Simulation summary

manganese iron germanide (MnFeGe) (space group P-62m) was studied in DFT (r2SCAN), where its formation energy equals -0.13 eV/atom. Within r²SCANh, Li4Ta7TeO22 (space group R-3) is found to have a net magnetic moment of 0.00 μB/atom. Within r²SCAN+rVV10, HgCdP4 (space group P21/c) is found to have a net magnetic moment of 0.00 μB/atom. Within HSEsol, Sc2Be4Zn3Mg3LiNaSe14 (space group Pm) is found to have a calculated least direct gap of 2.12 eV, a density of 4.43 g/cm³ and an energy above competing phases of 59 meV/atom. SnMg2GeP4 (space group I-4) was studied in hybrid DFT (HSE06), where its calculated band gap equals 2.27 eV. In experiments on CrAs (zincblende, F-43m), the saturation moment per atom is 1.5 μB (film, 300 K, epitaxial on GaAs(001), field in plane, SQUID magnetometry). Within DFT (r2SCAN), chromium arsenide (CrAs) (space group P63/mmc) is found to have a net magnetic moment of 0.00 μB/atom. actinium scandium gallium oxide (Ac2ScGaO6) (space group R-3) was studied in DFT (r2SCAN), where its formation energy equals -3.40 eV/atom. TiFe3Co2N (space group P4/mmm) was studied in DFT (r2SCAN), where its net magnetic moment equals 1.76 μB/atom. Within r²SCANh, Zn12Mg3GeSe16 (space group I-43m) is found to have a formation energy of -0.93 eV/atom. the Rh-Al-Sn compound Rh4Al3Sn2 (space group I4/mmm) was studied in DFT (r2SCAN), where its net magnetic moment equals 0.00 μB/atom. The (101) surface of titanium aluminum germanide (Ti2Al5Ge) (space group Cmmm) was studied in DFT (r2SCAN), where its work function equals 4.23 eV. BiAl3Te6 (space group P-31c) was studied in DFT (r2SCAN), where its formation energy equals -0.48 eV/atom. rubidium indium oxide (RbInO2) (space group Pbca) was studied in hybrid DFT (HSE06), where its calculated least direct gap equals 3.35 eV and its density equals 4.90 g/cm³. Within DFT (r2SCAN), interstitial He in Y5Pd14 (space group P-1) (remark: in a cell of 19 atoms) is found to have a binding energy of one added He atom of -1.08 eV and a volume that one added He atom takes up of 3.8 Å³. K3S2H3Se (space group P-1) was studied in DFT (r2SCAN), where its shear modulus equals 7 GPa and its Young's modulus equals 18 GPa. AlOF (space group Pnma) was studied in r²SCAN+rVV10, where its density equals 3.44 g/cm³, its energy above competing phases equals 85 meV/atom and its cohesive energy equals 6.01 eV/atom.